Calculated properties

GaP, Cl_i diffusion, singly positive by hybrid DFT (HSE06) => E_m (3D) 1.31 eV
hexagonal La2O3 in P-3m1, N on O's site next to Zr on La's site by PBE0 (remark: the host may rearrange around N_O–Zr_La(+6); N_O–Zr_La(+6) may not be converged; the host may rearrange around N_O–Zr_La(+5); N_O–Zr_La(+5) may not be converged) => (6+/5+) thermodynamic transition level above the valence band edge 1.49 eV